Computed values

## KNaIn2O4 (R-3m)
HSE06 results
calculated band gap: 3.69 eV

## Sc3TaS7 (Cccm)
a learned potential, Reuss's bound at 300 K, on a structure that the potential relaxed and DFT didn't results
Reuss bulk modulus at 300 K from a machine-learning interatomic potential: 36.2 GPa